Simulation summary

- SmHgW$_{2}$O$_{8}$ (No. 2): DFT (r2SCAN) (remark: 4f moments left out) magnetization M 0.0 μ_B/atom
- Sr$_{2}$Rh$_{4}$IrB$_{4}$ (No. 69): DFT (r2SCAN) modulus of rigidity 92 GPa, Young's modulus (Y) 235 GPa
- Sr5Sm2Rh (R-3m): DFT (r2SCAN) ΔE$_{f}$ -0.2 eV atom⁻¹
- Pt$_{2}$Hg (No. 164): optB86b-vdW atomic volume 17 Å3/atom
- (103)-oriented CsInBiSb$_{3}$ surface (No. 62): r2SCAN+rVV10 surface energy σ 0.5 J/m2
- ZnTiN$_{2}$ (zinc titanium nitride) (No. 122): hybrid DFT (HSE06) magnetization M 0.0 μ_B/atom
- Ti$_{2}$Zn$_{2}$N (No. 164): r2SCAN+D4 ΔE$_{f}$ -1.0 eV atom⁻¹
- MnGa$_{2}$S$_{4}$ (manganese gallium sulfide) (No. 82): hybrid DFT (HSE06) largest atomic magnetic moment 4.34 μB, magnetization 0.00 T, energy advantage of parallel spin alignment over the best alternative arrangement -4 meV per magnetic atom
- scheelite lutetium lithium fluoride: DFT (r2SCAN) theoretical density 6.24 g cm⁻³, energy relative to competing phases -23 meV/atom, atomization energy per atom 5.58 eV atom⁻¹; vs observed: density = 6.186 g/cm³ (scheelite, 300 K)
- KGeSb (P63mc), temperature: 300, bands: hse06, carriers: electrons, doping: 19: AMSET without the carriers' screening of phonons (r2SCAN's bands fitted to HSE06's, with spin-orbit coupling) AMSET thermopower at n = 10¹⁹ cm⁻³ and T = 300 K -273 μV/K, (S²σ)_max (n-type, T = 300 K, AMSET) 35.1 μW/(cm K²), maximum n-type power factor along the best axis at 300 K (AMSET) 43.7 μW/(cm K²), AMSET n-type PF_best/PF_worst at 300 K and the optimal doping for the best axis 2.4, peak dimensionless figure of merit for electron carriers at 300 K with an assumed phonon thermal conductivity κ$_{ph}$ 0.66
- ZrZnAs$_{2}$ (No. 156): hybrid DFT (HSE06) magnetization M 0.0 μ_B/atom
- Li$_{2}$CdAl (No. 216): DFT (r2SCAN) spectral width of the transparent region above the lowest plasmon frequency 0.19 eV, width of the hyperbolic energy window 0.00 eV, chroma C* 30, L* 59, redness (a*) -6, b* -30